Calculated properties

| Compound | Space group | Theory | Remark | Atomic volume [Å3/atom] |
|---|---|---|---|---|
| Hf4CoAg | P4/mmm | DFT-PBEsol | - | 18.5 |
| Nb2In5 | P4/mbm, #127 | r2SCAN+D3(BJ) | - | 21.3 |
| La3Co2Si2N3 | I4/mmm, #139 | PET-OMat-S (machine-learned potential) | - | 16.0 |
| NaBa3P | P63/mmc | DFT-PBEsol | - | 51.2 |
| SnSiGeSe6 | C2 | DFT-PBEsol | - | 27.2 |
| Mn2VSi | F-43m | MACE-MPA-0 (machine-learned potential) | - | 11.4 |
| Pd5Zn6 | C2/m, #12 | r2SCAN+D3(BJ) | - | 14.4 |
| Sr2PdCuAs4 | Amm2, #38 | DFT (r2SCAN) | - | 21.6 |
| ordered In1.5Ga0.5S3 | P1, #1 | DFT (r2SCAN) | - | 25.7 |
| Li4Ga4S4TeSe3 | P1 | DFT-PBEsol | - | 22.0 |
| Y2CoZn | P4/mmm, #123 | MACE-MPA-0 (machine-learned potential) | - | 20.9 |
| YTaNbGe2 | F222, #22 | DFT-PBEsol | doubtful: it relaxed to a cell whose proportions differ from the given one's by over 8% | 19.0 |